Simulation summary

EAM (force field) gives MoAu2 (#227) (remark: doubtful: the cell is unstable against strain in DFT) a bulk modulus B of 243 GPa.
DFT (r2SCAN) gives ordered CdSe0.2Te0.8 (#160) a CBM effective mass of 0.10 m₀.